Calculated properties

- V₂LaSr₂O₇ (Cmcm): r²SCAN ΔHf -3.16 eV per atom
- CuH2S4 (C2/m): r2SCAN+rVV10 mass density 2.80 g/cm³, formation energy with respect to competing phases 93 meV per atom, cohesive energy Ec 3.09 eV per atom, electronic density of states at the Fermi level N(EF) 0.16 per eV per atom
- SrMgB2O5 (P21/c): r²SCAN ΔHf -2.95 eV per atom
- gallium arsenate (I4̄): HSE06 calculated minimum direct band gap 6.03 eV
- Ti2SiTe2 (R-3m): r2SCAN+rVV10 mass density 5.61 g/cm³, formation energy with respect to competing phases 137 meV per atom, cohesive energy Ec 4.62 eV per atom, electronic density of states at the Fermi level N(EF) 0.36 per eV per atom
- CsOH·3H₂O (P2₁/c): r2SCAN+rVV10 mass density 2.78 g/cm³, formation energy with respect to competing phases -7 meV per atom, cohesive energy Ec 3.60 eV per atom
- Zn3H2O2 (P-4m2): r²SCAN bulk modulus K 32 GPa
- AlZr2SiTe2 (P-4m2): r²SCAN bulk modulus K 89 GPa
- TaI₃Br (C2/m): HSE06 V/N 40.9 Å3/atom
- lithium titanyl arsenate (P2₁/c): HSE06 calculated bandgap 4.81 eV
- Sr₅Ge₂Te₂ (Cmce): r²SCAN ΔHf -1.30 eV per atom
- Ga₂Hf₆Y₄N₅ (C2/m), (001) face: PBEsol work function Φ 3.12 eV
- Al₂Mn₄Bi₂PbCaO₁₆ (Pm): r2SCAN+U+rVV10 (remark: the magnetic order is undecided) net magnetic moment μ 0.46 Bohr magnetons per atom
- ScHfN2 (I41/amd), neutral N vacancy: r²SCAN vacancy-induced change in total magnetic moment 0.00 μB
- Zn₅S₃F₄ (P4̄m2): r2SCAN+rVV10 ΔHf -1.75 eV per atom
- GaGe₂Te (P3̄m1): r2SCAN+rVV10 mass density 5.39 g/cm³, formation energy with respect to competing phases 0 meV per atom, cohesive energy Ec 3.62 eV per atom
- InGa5O8F2 (C2/m): rev-vdW-DF2 V/N 11.4 Å3/atom
- Pt₅Mg₅CuBiLa₁₂O₃₆ (P1̄): HSE06 calculated energy gap including spin-orbit interaction 1.38 eV
- VNa₂CsS₄ (I4̄2m): HSE06 calculated bandgap 2.45 eV
- Sn₄InTi₃Cs (P6/mmm): r2SCAN+rVV10 bulk modulus K 66 GPa
- Ta3Cd (P4/nmm), (001) surface: r²SCAN work function Φ 4.06 eV
- TaNaN₂ (Pna2₁), interstitial helium: r²SCAN He–host binding energy for a single guest atom -0.65 eV, excess volume of the cell with one added He atom over the pristine cell 4.9 Å3, change in total magnetization of the cell upon insertion of one He atom 0.00 μB
- Ir₅Nb₃ (P4/mmm): r²SCAN bulk modulus K 304 GPa
- LiVIr2 (Fm-3m): r2SCAN+rVV10 net magnetic moment μ 0.00 Bohr magnetons per atom